Task: estimate the DFT-r2SCAN result for PdSnP (palladium tin phosphide) (P21/c, #14).
Answer: elastic stiffness constant C44 77.9 GPa, elastic stiffness constant C55 79.4 GPa, elastic stiffness constant C66 34.2 GPa, elastic stiffness constant C15 5.4 GPa, elastic stiffness constant C25 -1.8 GPa and elastic stiffness constant C35 -7.4 GPa

Task: estimate the r²SCAN shifted to the HSE06 gap result for BaSnF6 (barium tin fluoride) (R-3, #148).
Answer: absorption threshold for vertical transitions at α = 1 μm⁻¹ 7.97 eV, computed absorption onset relative to the band gap 0.12 eV, absorption threshold for vertical transitions at α = 10 μm⁻¹ 8.50 eV, coefficient of direct absorption for 589 nm light 0.00 per μm and η_max of an ideal 0.5 μm thick solar cell (direct transitions only) 0.0 %